Computed values

RbKNa2Te2 (space group P4mm) was studied in r²SCAN+rVV10, where its energy above hull equals 9 meV/atom, its cohesive energy equals 2.70 eV/atom, its density equals 3.32 g/cm³ and its formation energy with spin-orbit coupling equals -1.192 eV/atom.
SrIrSi (space group Cmce, no. 64) was studied in r²SCAN, where its states at the Fermi level equals 0.28 per eV per atom.
Within r²SCAN+rVV10 shifted to the HSE06 gap, Na3Sc3NpSe8 (space group R-3m, no. 166) is found to have a computed onset above band gap of 0.25 eV, an onset of direct absorption at 10 per μm of 2.96 eV, a direct absorption at 589 nm of 0.00 per μm and an efficiency of an ideal solar cell 0.5 μm thick by direct absorption of 11.3 %.
Cs2SiSeS2 (space group C2/m, no. 12) was studied in HSE06, where its computed band gap equals 3.7 eV.